| crystal | symmetry | system | theory | remark | equilibrium Ea for Ru-vacancy-assisted diffusion from the ground-state site, Ru-rich [eV] | equilibrium activation energy for diffusion by the Ru vacancy mechanism, relative to its most stable site (Si-rich limit) [eV] |
|---|---|---|---|---|---|---|
| RuSi | Pm3̄m | beryllium impurity atoms dissolved, element-rich limits at μi = μi(pure element) or where a vacancy formation energy reaches zero, other compounds neglected | PBEsol on r2SCAN geometries | the same calculation in r2SCAN missed its lab check; this route is in doubt | 8.12 | 5.36 |